First-principles data

According to PBEsol, trigonal Mg₂ZnO₃ (space group P-3m1) (+2.4% equibiaxial strain in (0001), other strain components zero) has a ΔE vs. the undeformed cell of 13.31 meV/atom and a mean biaxial stress (tension positive) of 8.902 GPa.